DFT results

With r2SCAN, we obtain for tetragonal TiV3Rh4 (I4/mmm) (remark: doubtful: the cell and its end members may not have kept one structure) an energy of mixing from TiRh and VRh in the P4/mmm structure of 31.53 meV/atom.